DFT results

Compound, System, Method, Remark, Result
gaseous MoHCp(CO)2, -, PW6B95-D3(BJ)//ωB97X-D3(BJ), -, singlet–triplet splitting E(T) − E(S) 25.3 kJ/mol
SiH₂OC(CH₃)(CHC(CH₃)(O)) on Pt(111), -, rev-vdW-DF2, "some starts fell apart, so it may be short-lived", "d_min(O–Pt), adsorbate O to surface Pt 2.19 Å; d_min(C–Pt), adsorbate C to surface Pt 2.12 Å; d_min(Si–Pt), adsorbate Si to surface Pt 2.30 Å; max. C-C bond length (adsorbate) 1.53 Å; longest intra-adsorbate C-O bond length 1.40 Å; intra-adsorbate O–Si bond length 1.70 Å"
the reaction Sc(C2H4)Br2* → ScBr2* + C2H4* on Al/Sc-terminated Al3Sc(111), -, optB88-vdW//rev-vdW-DF2, the same calculation in rev-vdW-DF2 missed its lab check, "forward barrier E_a,fwd, referenced to the adsorbed reactant 0.46 eV"
gaseous WCl4(NHMe2), name: tetrachloro(dimethylamine)tungsten, ωB97M-V//ωB97X-D3(BJ), not checked against measurements, adiabatic IP 7.59 eV
gaseous PN, name: phosphorus mononitride, r²SCAN-D4//ωB97X-D3(BJ), not checked against measurements, adiabatic IP 11.73 eV; electron affinity (vertical) 0.26 eV; EA_ad 0.39 eV; vertical photodetachment energy of the anion 0.43 eV
Ir(C₂H₄) adsorbed on Si-terminated IrSi(011) (axes b < a < c), -, rev-vdW-DF2, -, "d_min(Ir–Si), adsorbate Ir to surface Si 2.29 Å; nearest-neighbour distance from adsorbate Ir to surface Ir 2.65 Å; longest intra-adsorbate Ir-C bond length 2.16 Å; intra-adsorbate C–H bond length 1.09 Å; C-C bond length of the adsorbed species 1.42 Å"
sinoite (disilicon dinitride oxide), Mnᵢ, r²SCAN with HSE06 band edges, a lower state may be missing; an unsure finite-size correction; such peaks were too low in GaN, vertical emission energy for radiative hole capture by the +1 state 2.60 eV
SiH3Cl adsorbed on Si-terminated NiSi2(111) precovered with 2.6 dmap per nm², "1.54 nm² cell, dmap: 1-dimethylamino-2-propoxide", RPBE//rev-vdW-DF2, the same calculation in rev-vdW-DF2 missed its lab check on clean surfaces; an adsorbed state may be short-lived, chemisorption or physisorption energy (negative if bound) 0.54 eV
amorphous In-Ga-Zn oxide (In:Ga:Zn = 2:3:1), "O atom (bonded to 2 In and 1 Ga at 1.85 to 2.21 Å), defect-free, quenched sample 1", HSE06 on r²SCAN geometries, such values missed their lab check; a learned potential made the glass, electric quadrupole coupling constant C_Q of the O-17 nucleus -4.39 MHz
"Pca2₁ ZrO₂ with 6.25% Sc on cation sites, compensated by vacancies on 1.56% of O sites", "-3% biaxially strained (001) film, disorder represented by a single Zr₃₀Sc₂O₆₃ SQS, concerted polarization flip, polar and spacer layers exchanging roles", LDA, the same calculation in r2SCAN+rVV10 missed its lab check; real films switch at far lower fields, "E_c,int from the path's maximum slope, forward direction 13.6 MV/cm; homogeneous-switching coercive field from the path's steepest slope, backward 11.8 MV/cm"
Ga-Zn-O in the amorphous phase (Ga:Zn at. ratio 2:1), "Ga atom (bonded to 5 O at 1.83 to 2.07 Å), quenched sample no. 2, free of defects", LAK on r²SCAN geometries, such values missed their lab check; a learned potential made the glass, C_Q(⁷¹Ga) 9.3 MHz
the gas-phase reaction Zr(NMe2)3(OiPr) → Zr(NMe2)2(OiPr) + NMe2, -, a collision-limit estimate on ωB97M(2)//PBE0-D3(BJ), not checked against measurements, common logarithm of an upper bound on the high-pressure-limit rate constant in s⁻¹ at 200 °C -20.8; common logarithm of an upper bound on the high-pressure-limit rate constant in s⁻¹ at 300 °C -13.7; common logarithm of an upper bound on the high-pressure-limit rate constant in s⁻¹ at 400 °C -8.8
amorphous SiO₂ with 4.1 OH per 100 Å² of surface, "butylamine adsorbed, lateral cell area: 1.45 nm²", transition-state theory on rev-vdW-DF2//r²SCAN+rVV10, not checked against measurements; one patch of a glass that a learned potential made; the slab has a lower form, Arrhenius desorption activation energy of the intact molecule at 250 °C 1.23 eV; log10 k_des (k_des in s⁻¹) for desorption of the intact molecule at 150 °C 3.6; log10 k_des (k_des in s⁻¹) for desorption of the intact molecule at 250 °C 6.5; log10 k_des (k_des in s⁻¹) for desorption of the intact molecule at 350 °C 8.3; log10 k_des (k_des in s⁻¹) for desorption of the intact molecule at 450 °C 9.7
a-Al₂O₃ functionalized with OH at 7.2 groups/nm², "C atom (in C2H5Zn; bonded to 2 H, C and Zn) of reacted ZnEt2 (split into C2H5Zn (on O) and C2H5 (on Al)), θ = 0.45 nm⁻²", PBEsol ΔSCF on r²SCAN+rVV10 geometries, "its lab check passed, but had no case like this; one small patch, and a learned potential made the glass; the surface is metastable, as it has a lower form; other products may be lower", BE(C 1s) relative to E_vac of the surface prior to adsorption (single-line experimental calibration) 288.65 eV
bare Mo(110), "triisobutylaluminium adsorbed, 1.54 nm² cell", transition-state theory on optB88-vdW//r²SCAN+rVV10, not checked against measurements, Arrhenius desorption activation energy of the intact molecule at 250 °C 2.63 eV; log10 k_des (k_des in s⁻¹) for desorption of the intact molecule at 150 °C -10.6; log10 k_des (k_des in s⁻¹) for desorption of the intact molecule at 250 °C -4.6; log10 k_des (k_des in s⁻¹) for desorption of the intact molecule at 350 °C -0.5; log10 k_des (k_des in s⁻¹) for desorption of the intact molecule at 450 °C 2.4
low-density amorphous structure of InGaZnO₄ at 5.24 grams per cubic centimetre, "Zn atom (bonded to 5 O at 2.01 to 2.13 Å), quenched sample no. 4, free of defects", r2SCAN, such values missed their lab check; a learned potential made the glass, ⁶⁷Zn quadrupolar coupling constant C_Q 22.3 MHz; quadrupole asymmetry parameter η 0.55